Computed values

[PBEsol] rhombohedral Nb₄Rh intermetallic (R3̄m): electrical resistivity at 300 K = 22.9 μΩ-cm
[r2SCAN] orthorhombic BaZnGa intermetallic (Imm2): electrical resistivity at 300 K = 108.4 μΩ-cm
[PBEsol] orthorhombic NbVSiGe (Pmm2): electrical resistivity at 300 K = 20.2 μΩ-cm
[PBEsol] hexagonal TiPtIn intermetallic (P6₃/mmc): electrical resistivity at 300 K = 34.2 μΩ-cm
[r2SCAN] tetragonal Nb₂Ru intermetallic (I4/mmm): electrical resistivity at 300 K = 30.2 μΩ-cm
[r2SCAN] orthorhombic ordered Ta₀.₅Nb₀.₅Mo₃ (Amm2): electrical resistivity at 300 K = 5.0 μΩ-cm
[PBEsol] rhombohedral platinum monogermanide (R3̄m): electrical resistivity at 300 K = 8.6 μΩ-cm
[r2SCAN] monoclinic Ti₄CN₃ (P2/m): electrical resistivity at 300 K = 31.6 μΩ-cm
[r2SCAN] LaTaGe (P4/nmm), on the lattice of LaZrGe: electrical resistivity at 300 K = 67.9 μΩ-cm
[PBEsol] cubic ordered Mg₀.₅Zn₀.₅Pt₃ (Fm3̄m): electrical resistivity at 300 K = 13.8 μΩ-cm
[r2SCAN] CuAl5 (P-3m1): electrical resistivity at 300 K = 5.9 μΩ-cm
[PBEsol] monoclinic Sr₂Ag₃In intermetallic (Cm), same cell size and shape as Ba₂Ag₃In: electrical resistivity at 300 K = 41.2 μΩ-cm
[r2SCAN] orthorhombic TiMo₂Sn intermetallic (Ama2) (remark: doubtful): electrical resistivity at 300 K = 87.3 μΩ-cm
[PBEsol] rhombohedral Na₅Al₂ intermetallic (R3̄m): electrical resistivity at 300 K = 41.0 μΩ-cm
[r2SCAN] ZrCu5 (F-43m): electrical resistivity at 300 K = 33.9 μΩ-cm
[r2SCAN] TiW2MoSi8 (Cmmm): electrical resistivity at 300 K = 19.6 μΩ-cm